Calculations on the reaction H2O → OH* + H* (dissociative adsorption) on Ta(110) clean surface (1.23 nm² slab cell) with r2SCAN+rVV10 yield a net charge of the reacting O atom from Bader analysis of the transition state of -1.29 e and a net charge of the reacting H atom from Bader analysis of the transition state of 0.35 e.
With PBEsol on r2SCAN geometries, we obtain for Ga_Ni substitutional defect in amorphous Ni<sub>60</sub>Nb<sub>40</sub> (averaged over sites) (remark: the same calculation in r2SCAN missed its lab check; a learned potential made the glass; only 2 sites gave a value; sites were chosen for an easy hop of the host's atom) an activation energy of the vacancy hop relative to that of Ni itself (difference in barriers minus vacancy binding) of -0.35 eV.
With DD-RSH-CAM, we obtain for Rh<sub>Pb</sub> in tetragonal PbTiO<sub>3</sub> (space group P4mm, tetragonal) an emission bandwidth at 300 K for hole capture by a center of charge -1 of 0.50 eV.
With PBEsol, we obtain for randomly distributed substitutional Sn on Al sites in Al (space group Fm-3m, cubic) (defect-to-lattice-site ratio 25.0:100) (remark: the lattice partly rebuilt itself on relaxing; a cell changed shape, which a film might not allow) a crystal density of 4.24 g/cm^3 and a volume change relative to the perfect crystal with the same number of lattice sites (uncertainty at least 0.5 percentage points) of 20.6 %.
Calculations on Ag diffusion by exchange with a vacancy in Ru<sub>2</sub>Al<sub>3</sub> (space group I4/mmm, tetragonal) (Ru-site species + V_Ru pair, chemical-potential range cut off by elemental precipitation or spontaneous vacancies, stability against other compounds not imposed) with PBEsol on r2SCAN geometries (remark: the same calculation in r2SCAN missed its lab check; an upper bound; diffusion in real samples may be far faster) yield an activation energy of diffusion with equilibrium vacancies, Ru-rich of 5.52 eV and an activation energy of diffusion with equilibrium vacancies, Al-rich of 3.84 eV.
Calculations on the Ti<sub>Zr</sub>-C<sub>O</sub> complex in monoclinic ZrO<sub>2</sub> (global-minimum configuration found for each charge state) with HSE06 (remark: not checked against measurements) yield a lowest diagonal component of the elastic dipole tensor in its principal axes, for charge state +2 and a Fermi level at the valence band edge (positive if it swells the crystal) of -7.1 eV, an intermediate principal value of the elastic dipole tensor (positive = expansive) for charge state +2, Fermi level at the VBM of -5.6 eV and an elastic dipole tensor, max. principal value (q = +2, E<sub>F</sub> at VBM, > 0 for expansion) of 2.4 eV.
With LAK on r2SCAN geometries, we obtain for a Zn atom (bonded to 4 O; 3.48 Å from the defect) at interstitial H (charge +1; as a hydroxyl; nearest metals Zn at 2.3 Å, Ga at 2.3 Å, Zn at 2.8 Å, Ga at 2.9 Å and Ga at 3.0 Å) in amorphous In-Ga-Zn-O (In:Ga:Zn = 1:3:2) (remark: such values missed their lab check; a learned potential made the glass; includes a lasting rearrangement of the glass) an electric quadrupole interaction constant C_Q(⁶⁷Zn) of -25.9 MHz.
Calculations on the reaction SiH3CH3(g) + H* → SiH2CH3* + H2(g) (exchange with a surface group; the two bonds swap partners) at a surface Si atom on (111) face of silicon capped with hydrogen atoms (1.15 nm² slab cell) with transition-state theory on RPBE//r2SCAN+rVV10 (remark: not checked against measurements) yield a log10 r (r in s⁻¹ per free site), from the gas phase at 1 Torr and 400 °C of -17.7, a log10 r (r in s⁻¹ per free site), from the gas phase at 1 Torr and 600 °C of -13.0, a log10 r (r in s⁻¹ per free site), from the gas phase at 1 Torr and 800 °C of -9.9 and a log10 r (r in s⁻¹ per free site), from the gas phase at 1 Torr and 1000 °C of -7.8.